DFT results

Calculations on MgCu₂Sn [P4/mmm] with PET-OMAD-S (machine-learned potential) yield a G_Hill of 30.19 GPa, a polycrystalline Young's modulus (Hill) of 80.71 GPa, a single-crystal elastic constant C11 of 135.5 GPa, a single-crystal elastic constant C12 of 45.82 GPa, a single-crystal elastic constant C13 of 66.04 GPa and a single-crystal elastic constant C33 of 115.1 GPa. With rVV10, we obtain for SnTiS₂Se₂ [P3m1] a G_Hill of 18.14 GPa, a polycrystalline Young's modulus (Hill) of 46.63 GPa, a single-crystal elastic constant C11 of 109.0 GPa, a single-crystal elastic constant C12 of 31.98 GPa, a single-crystal elastic constant C13 of 15.09 GPa and a single-crystal elastic constant C33 of 36.17 GPa. With PET-MAD-S 1.6+D3(BJ) (machine-learned potential), we obtain for Zn₄SeS₃Br₄ [P1] a G_Hill of 14.19 GPa, a polycrystalline Young's modulus (Hill) of 35.17 GPa, a νH of 0.239, a polycrystalline P-wave velocity of 3.102 km s⁻¹, a S-wave velocity of the polycrystalline material of 1.816 km s⁻¹ and a θD^el of 206.9 K. Calculations on KNaCdTe2 [I-4m2] with LDA yield a G_Hill of 6.01 GPa, a polycrystalline Young's modulus (Hill) of 16.61 GPa, a single-crystal elastic constant C11 of 45.54 GPa, a single-crystal elastic constant C12 of 11.70 GPa and a single-crystal elastic constant C13 of 12.60 GPa. Calculations on Cu₃In₂RhO₆ [C2/m] with PET-OMAD-S (machine-learned potential) yield a G_Hill of 37.02 GPa, a polycrystalline Young's modulus (Hill) of 102.2 GPa, a maximum zone-centre vibrational frequency of the computational cell of 660.1 cm-1, a mixing energy relative to CuRhO₂ and CuInO₂ in the R3̄m structure of 13.99 meV atom⁻¹, a νH of 0.380 and a polycrystalline P-wave velocity of 5.378 km s⁻¹. Calculations on V6PtSi [Pm-3] with PBEsol yield a G_Hill of 109.0 GPa, a polycrystalline Young's modulus (Hill) of 281.6 GPa, a single-crystal elastic constant C11 of 392.4 GPa, a single-crystal elastic constant C12 of 141.4 GPa, a single-crystal elastic constant C44 of 99.22 GPa and a νH of 0.291. With PET-MAD-S 1.6 (machine-learned potential), we obtain for Hg₄S₃Se [I4/mmm] a G_Hill of 16.86 GPa, a polycrystalline Young's modulus (Hill) of 46.72 GPa, a single-crystal elastic constant C11 of 79.03 GPa, a single-crystal elastic constant C12 of 60.16 GPa, a single-crystal elastic constant C13 of 61.63 GPa and a single-crystal elastic constant C33 of 88.39 GPa. With PET-OMat-S (machine-learned potential), we obtain for Ir₄P₄Te₃S [R3] a G_Hill of 99.15 GPa, a polycrystalline Young's modulus (Hill) of 247.1 GPa, a maximum zone-centre vibrational frequency of the computational cell of 391.8 cm-1, a mixing energy relative to IrPTe and IrPS in the P213 structure of 58.02 meV atom⁻¹, a νH of 0.246 and a polycrystalline P-wave velocity of 5.414 km s⁻¹. Calculations on Mg₂CdZnS₄ [P4̄m2] with PBEsol yield a G_Hill of 20.46 GPa, a polycrystalline Young's modulus (Hill) of 55.38 GPa, a single-crystal elastic constant C11 of 98.36 GPa, a single-crystal elastic constant C12 of 35.44 GPa and a single-crystal elastic constant C13 of 55.09 GPa. With PET-OMAD-S (machine-learned potential), we obtain for B1 sodium hydride a G_Hill of 18.23 GPa, a polycrystalline Young's modulus (Hill) of 42.99 GPa, a single-crystal elastic constant C11 of 45.46 GPa, a single-crystal elastic constant C12 of 10.75 GPa, a single-crystal elastic constant C44 of 18.84 GPa and a νH of 0.179. Calculations on V₄AgCuC₂ [P6̄m2] with PET-MAD-S 1.6 (machine-learned potential) yield a G_Hill of 71.70 GPa, a polycrystalline Young's modulus (Hill) of 187.0 GPa, a single-crystal elastic constant C11 of 290.3 GPa, a single-crystal elastic constant C12 of 95.66 GPa, a single-crystal elastic constant C13 of 103.9 GPa and a single-crystal elastic constant C33 of 245.6 GPa. With PET-OMAD-S (machine-learned potential), we obtain for InGa₂Al₂N₅ [Imm2] a G_Hill of 90.43 GPa, a polycrystalline Young's modulus (Hill) of 231.3 GPa, a νH of 0.279, an empirically predicted hardness HV of 13.65 GPa, a polycrystalline P-wave velocity of 7.418 km s⁻¹ and a S-wave velocity of the polycrystalline material of 4.108 km s⁻¹. Calculations on RbIrF6 [R-3m] with PBEsol yield a G_Hill of 6.36 GPa, a polycrystalline Young's modulus (Hill) of 16.68 GPa, a single-crystal elastic constant C11 of 26.93 GPa, a single-crystal elastic constant C12 of 12.37 GPa, a single-crystal elastic constant C13 of 6.68 GPa and a single-crystal elastic constant C33 of 27.60 GPa. Calculations on CuInSTe [I2₁2₁2₁] with MACE-MPA-0+D3(BJ) (machine-learned potential) yield a G_Hill of 16.99 GPa, a polycrystalline Young's modulus (Hill) of 46.34 GPa, a νH of 0.364, a polycrystalline P-wave velocity of 3.784 km s⁻¹, a S-wave velocity of the polycrystalline material of 1.750 km s⁻¹ and a θD^el of 199.9 K. Calculations on Zn₅S₂Se₂Te [R3m] with Stillinger-Weber (force field) yield a G_Hill of 36.38 GPa, a polycrystalline Young's modulus (Hill) of 96.30 GPa, a single-crystal elastic constant C11 of 153.4 GPa, a single-crystal elastic constant C12 of 75.33 GPa, a single-crystal elastic constant C13 of 58.59 GPa and a single-crystal elastic constant C33 of 132.3 GPa. Calculations on MgMoO4 [P21/c] with PBEsol yield a G_Hill of 7.46 GPa, a polycrystalline Young's modulus (Hill) of 18.70 GPa, a νH of 0.253, a polycrystalline P-wave velocity of 3.443 km s⁻¹ and a S-wave velocity of the polycrystalline material of 1.979 km s⁻¹. Calculations on AgAlTeSe [I212121] with PET-MAD-S 1.6+D3(BJ) (machine-learned potential) yield a G_Hill of 15.12 GPa, a polycrystalline Young's modulus (Hill) of 41.24 GPa, a maximum zone-centre vibrational frequency of the computational cell of 342.5 cm-1, a mixing energy relative to AgAlTe₂ and AgAlSe₂ in the I4̄2d structure of 13.11 meV atom⁻¹, a νH of 0.364 and a polycrystalline P-wave velocity of 3.671 km s⁻¹. Calculations on Sr₂AuP [Fm3̄m] with PET-MAD-S 1.6 (machine-learned potential) yield a G_Hill of 28.33 GPa, a polycrystalline Young's modulus (Hill) of 70.82 GPa, a single-crystal elastic constant C11 of 110.7 GPa, a single-crystal elastic constant C12 of 15.48 GPa, a single-crystal elastic constant C44 of 19.74 GPa and a νH of 0.250. Calculations on BeTe [P42/mnm] with r2SCAN yield a G_Hill of 25.93 GPa, a polycrystalline Young's modulus (Hill) of 67.16 GPa, an energy relative to zinc blende of 70.22 meV atom⁻¹, a νH of 0.295 and a polycrystalline P-wave velocity of 4.329 km s⁻¹. Calculations on Ba2Au2In [Immm] with PET-MAD-S 1.6 (machine-learned potential) yield a G_Hill of 16.13 GPa, a polycrystalline Young's modulus (Hill) of 42.51 GPa, a νH of 0.318, a polycrystalline P-wave velocity of 2.675 km s⁻¹, a S-wave velocity of the polycrystalline material of 1.383 km s⁻¹ and a θD^el of 147.0 K. With MACE-MPA-0 (machine-learned potential), we obtain for SrIrRhS₆ [P312] a G_Hill of 12.70 GPa, a polycrystalline Young's modulus (Hill) of 35.10 GPa, a single-crystal elastic constant C11 of 106.2 GPa, a single-crystal elastic constant C12 of 82.35 GPa, a single-crystal elastic constant C13 of 43.36 GPa and a single-crystal elastic constant C33 of 35.19 GPa. With MACE-MPA-0 (machine-learned potential), we obtain for LiBa₂TiO₆ [Fm3̄m] a G_Hill of 21.53 GPa, a polycrystalline Young's modulus (Hill) of 58.83 GPa, a single-crystal elastic constant C11 of 95.10 GPa, a single-crystal elastic constant C12 of 62.39 GPa, a single-crystal elastic constant C44 of 25.88 GPa and a νH of 0.366. With PET-MAD-S 1.6+D3(BJ) (machine-learned potential), we obtain for HgAlSBr [P3m1] a G_Hill of 11.88 GPa, a polycrystalline Young's modulus (Hill) of 30.54 GPa, a single-crystal elastic constant C11 of 67.42 GPa, a single-crystal elastic constant C12 of 22.91 GPa, a single-crystal elastic constant C13 of 6.61 GPa and a single-crystal elastic constant C33 of 29.68 GPa. Calculations on Ra₄Sr₂Se₃S₃ [C2] with r2SCAN yield a G_Hill of 23.75 GPa, a polycrystalline Young's modulus (Hill) of 59.52 GPa, a maximum zone-centre vibrational frequency of the computational cell of 208.0 cm-1, a mixing energy relative to Ra₂SrS₃ and Ra₂SrSe₃ in the Immm structure of 6.363 meV atom⁻¹, a νH of 0.253 and a polycrystalline P-wave velocity of 3.597 km s⁻¹. With PET-OMat-S (machine-learned potential), we obtain for Mg4Zn3CdIn4 [P-43m] a G_Hill of 17.82 GPa, a polycrystalline Young's modulus (Hill) of 46.94 GPa, a maximum zone-centre vibrational frequency of the computational cell of 205.8 cm-1, a mixing energy relative to MgZnIn and MgCdIn in the F4̄3m structure of 3.055 meV atom⁻¹, a νH of 0.317 and a polycrystalline P-wave velocity of 3.598 km s⁻¹. With PET-MAD-S 1.6 (machine-learned potential), we obtain for K₂LiP [R3m] (remark: doubtful: it relaxed to a cell whose proportions differ from the given one's by over 8%) a G_Hill of 10.06 GPa, a polycrystalline Young's modulus (Hill) of 23.77 GPa, a single-crystal elastic constant C11 of 42.22 GPa, a single-crystal elastic constant C12 of 14.45 GPa, a single-crystal elastic constant C13 of 3.90 GPa and a single-crystal elastic constant C33 of 10.92 GPa. Calculations on CsRbCu2BrCl3 [Cm] with PET-MAD-S 1.6 (machine-learned potential) yield a G_Hill of 8.76 GPa, a polycrystalline Young's modulus (Hill) of 23.48 GPa, a νH of 0.340, a polycrystalline P-wave velocity of 3.044 km s⁻¹, a S-wave velocity of the polycrystalline material of 1.500 km s⁻¹ and a θD^el of 164.4 K. With PET-MAD-S 1.6+D3(BJ) (machine-learned potential), we obtain for Ba₂MgF₆ [I4/mmm] a G_Hill of 40.35 GPa, a polycrystalline Young's modulus (Hill) of 101.5 GPa, a single-crystal elastic constant C11 of 143.3 GPa, a single-crystal elastic constant C12 of 33.78 GPa, a single-crystal elastic constant C13 of 44.44 GPa and a single-crystal elastic constant C33 of 101.3 GPa. With SevenNet-0+D3(BJ) (machine-learned potential), we obtain for Na₃InP₂O₈ [C2/m] a G_Hill of 40.28 GPa, a polycrystalline Young's modulus (Hill) of 102.9 GPa, a νH of 0.278, a polycrystalline P-wave velocity of 5.936 km s⁻¹, a S-wave velocity of the polycrystalline material of 3.292 km s⁻¹ and a θD^el of 477.9 K. Calculations on Ta2Mo [P4/nmm] with EAM (force field) yield a G_Hill of 80.61 GPa, a polycrystalline Young's modulus (Hill) of 214.6 GPa, a single-crystal elastic constant C11 of 286.9 GPa, a single-crystal elastic constant C12 of 169.2 GPa, a single-crystal elastic constant C13 of 169.8 GPa and a single-crystal elastic constant C33 of 317.9 GPa. With PBEsol, we obtain for Li2BaCaSb2 [P-3m1] a G_Hill of 29.24 GPa, a polycrystalline Young's modulus (Hill) of 69.32 GPa, a single-crystal elastic constant C11 of 81.53 GPa, a single-crystal elastic constant C12 of 15.85 GPa and a single-crystal elastic constant C13 of 18.78 GPa. With MACE-MPA-0 (machine-learned potential), we obtain for TiAuZn2 [P4/mmm] a G_Hill of 46.01 GPa, a polycrystalline Young's modulus (Hill) of 122.2 GPa, a single-crystal elastic constant C11 of 152.8 GPa, a single-crystal elastic constant C12 of 102.0 GPa, a single-crystal elastic constant C13 of 99.99 GPa and a single-crystal elastic constant C33 of 154.0 GPa.